Computed values

DFT-LDA predicts that the (11-20) face of Zn2HgTe3 in P3m1, #156 (4.4 Å slab) has a calculated direct band gap of 2.034 eV.
In the lab, ZrO2 (tetragonal, P42/nmc) shows a smallest direct gap of 5.87 eV (film, nanostructure, 5 nm layers in Al2O3 nanolaminate, Al2O3 absorption subtracted, optical transmission and reflection). GGA-PBEsol predicts that the (100) face of t-ZrO2 (10.8 Å slab) has a calculated direct band gap of 3.479 eV.